Simulation summary

We ran PBE+D3(BJ) on tetragonal ZnSnO₂ [#99] (at a pressure of 1.5 GPa) and found that its density of states within about 0.4 eV of the Fermi level is 0.143 states/eV per atom.

When trigonal Tl₉ScLa₂ [#164] (lattice fixed to that of La₂ScIn₉) is calculated with DFT (PBE), the density of states within about 0.4 eV of the Fermi level is 0.481 states/eV per atom.

When Co2Al5 [P63/mmc] is calculated with DFT (PBE), the density of states within about 0.4 eV of the Fermi level is 0.273 states/eV per atom.

We ran GFN1-xTB (tight binding) on trigonal MoW₂NbS₈ [#156] ((0001) biaxial strain, ε = -0.5%) (remark: doubtful: it relaxed to a cell whose proportions differ from the given one's by over 8%) and found that its density of states within about 0.4 eV of the Fermi level is 0.261 states/eV per atom, its energy relative to the unstrained cell is 0.484 meV/atom and its mean in-plane stress, positive in tension is -1.030 GPa.

We ran vdW-DF-cx on trigonal MoHfTa₂Se₈ [#156] and found that its density of states within about 0.4 eV of the Fermi level is 0.438 states/eV per atom.

When CoAgCu [P3m1] (-4.5% biaxial strain in the (0001) plane) is calculated with DFT (PBE), the density of states within about 0.4 eV of the Fermi level is 0.738 states/eV per atom, the largest spin moment on one atom is 1.606 μB, the energy relative to the unstrained cell is 61.05 meV/atom and the mean in-plane stress, positive in tension is -18.04 GPa.

We ran DFT (r2SCAN) on orthorhombic Al₃CuNiRh [#63] and found that its density of states within about 0.4 eV of the Fermi level is 0.360 states/eV per atom.

When monoclinic Ti₄Zr₃N₇ [#12] (-0.8% axial strain in the [001] direction) is calculated with r²SCAN+SOC, the density of states within about 0.4 eV of the Fermi level is 0.391 states/eV per atom.